{"formula": "BaScGaTe4", "sg": "P-42m", "xc": "GGA-PBEsol", "theoretical bandgap energy [eV]": 1.58}
{"formula": "VMnIn", "sg": "I4mm", "xc": "SCAN+rVV10", "electronic density of states near the Fermi level (within about 0.2 eV) [states/eV per atom]": 0.920, "avg. Fermi velocity v_F [10⁵ m/s]": 2.553}
{"formula": "CaY2SnC", "sg": "P4/mmm", "xc": "r²SCAN", "cell volume per atom [Å3/atom]": 23.8}
{"formula": "V2RhC", "sg": "P6_3/mmc", "xc": "HSE06", "electronic density of states near the Fermi level (within about 0.2 eV) [states/eV per atom]": 0.515}
{"formula": "Rb2MgGeTe4", "sg": "I-42m", "case": "+0.8% (100) biaxial strain", "xc": "r²SCAN", "strain energy [meV per atom]": 0.601, "average in-plane stress (σ_xx + σ_yy)/2 (tensile > 0) [GPa]": 0.332}
{"formula": "WTiSe3Te", "sg": "P3m1", "xc": "optB88-vdW", "electronic density of states near the Fermi level (within about 0.4 eV) [states/eV per atom]": 0.435}
{"formula": "Sr2GaNbO6", "sg": "I4/m", "xc": "r²SCAN", "frequency of the lowest Γ-point optical mode (negative values denote imaginary frequencies) [cm^-1]": 15.06}
{"formula": "Tl2CdGeS4", "sg": "I-42m", "xc": "r²SCAN+SOC", "formation energy [eV atom⁻¹]": -0.55}
{"formula": "Na3Ag3Sb2", "sg": "R-3m", "case": "-1% uniaxial strain along [0001]", "xc": "GGA-PBEsol", "frequency of the lowest Γ-point optical mode (negative values denote imaginary frequencies) [cm^-1]": 43.72}
{"formula": "AgPb2Br5", "sg": "C2/c", "case": "at 0.5 gigapascals", "xc": "PBEsol0+SOC", "theoretical E_g^dir [eV]": 3.078}
{"formula": "Cd2HgS2Se", "sg": "Imm2", "xc": "PBEsol+U", "cell volume per atom [Å3/atom]": 26.2}
{"formula": "GaB3P2Sb2", "sg": "Cmm2", "xc": "GGA-PBEsol", "formation energy [eV atom⁻¹]": 0.19}
{"formula": "Ba2SrIn2", "sg": "P-3m1", "xc": "r²SCAN", "lattice parameter along the a axis [Å]": 5.760, "lattice parameter c [Å]": 7.470, "volumetric mass density [g/cm³]": 4.580, "average nearest-neighbor distance [Å]": 3.522}
{"formula": "W3VN4", "sg": "P3m1", "xc": "MGGAC", "magnetic moment per atom [μ_B/atom]": 0.11}
{"formula": "CoCuPt8", "sg": "Cmmm", "xc": "r²SCAN+rVV10", "cell volume per atom [Å3/atom]": 14.4}
{"formula": "NaGdSe2", "sg": "R-3m", "case": "-2.4% (0001) biaxial strain", "xc": "r²SCAN", "remark": "without LO-TO splitting", "maximum zone-center phonon frequency (no LO-TO splitting) [cm^-1]": 194}
{"formula": "MgZn4O5", "sg": "I4/mmm", "case": "+1.5% biaxial strain in the (100) plane", "xc": "rigid-ion Morse (force field)", "strain energy [meV per atom]": 4.684, "average in-plane stress (σ_xx + σ_yy)/2 (tensile > 0) [GPa]": 5.347}
{"formula": "IBr (iodine monobromide)", "sg": "Cmcm", "xc": "HSE06+D3", "volumetric mass density [g/cm³]": 4.078, "average nearest-neighbor distance [Å]": 2.691, "lattice parameter along the a axis [Å]": 7.461, "unit-cell edge length b [Å]": 5.235, "lattice parameter c [Å]": 8.623, "mean distance between the bromine site and the 2 closest atoms [Å]": 2.691, "expt.": "IBr (orthorhombic, Cmc21): density = 4.3 g/cm³ (298 K)"}
{"formula": "BeCu2SnSe2S2", "sg": "C2", "xc": "HSE06", "formation energy [eV atom⁻¹]": -0.58}
{"formula": "TiCuAl", "sg": "P4/nmm", "case": "with the lattice vectors of VCuAl", "xc": "GGA-PBEsol", "out-of-plane (c-axis) ρλ product [10⁻¹⁶ Ω m²]": 17.75}
{"formula": "MnCu4In", "sg": "F-43m", "case": "under uniaxial strain of +3% in the [110] direction", "xc": "r²SCAN", "magnetic moment per atom [μ_B/atom]": 0.70}
{"formula": "CaAl2SiSn", "sg": "P3m1", "xc": "LDA", "electronic density of states near the Fermi level (within about 0.2 eV) [states/eV per atom]": 0.204}
{"formula": "AgZn2AlS3O", "sg": "Cm", "xc": "LDA", "formation energy [eV atom⁻¹]": -1.09}
{"formula": "LaZr3", "sg": "P4/mmm", "xc": "GGA-PBEsol", "theoretical bandgap energy [eV]": 0.00}
{"formula": "Al2PSb", "sg": "R3m", "case": "at 2 gigapascals", "xc": "PBE0-1/3", "theoretical E_g^dir [eV]": 2.481}
{"formula": "titanium dioxide(B)", "xc": "r²SCAN", "shortest bond length from O to its first coordination sphere [Å]": 1.764, "maximum first-shell O–neighbour separation r_max [Å]": 2.132}
{"formula": "Cu2B2S3Se", "sg": "C2", "case": "+1% (001) biaxial strain", "xc": "r²SCAN", "cell volume per atom [Å3/atom]": 14.9}
{"formula": "MoCu2", "sg": "P6/mmm", "xc": "GGA-PBEsol", "remark": "doubtful", "c-axis Drude plasma frequency [eV]": 6.832}
{"formula": "ZrSnS3Se", "sg": "P3m1", "xc": "HSE06+D3(BJ)", "theoretical bandgap energy [eV]": 1.28}
{"formula": "KLi2PO3S", "sg": "Cm", "xc": "GGA-PBEsol", "θ_D from elastic constants [K]": 430.7}
{"formula": "Co3NiFe4", "sg": "Im-3m", "xc": "r²SCAN", "magnetic moment per atom [μ_B/atom]": 2.29}
{"formula": "SrCa3Te2S2", "sg": "Cmmm", "xc": "vdW-DF-cx", "mixing energy relative to SrCa3S4 and SrCa3Te4 in the Cmmm structure [meV per atom]": 97.96}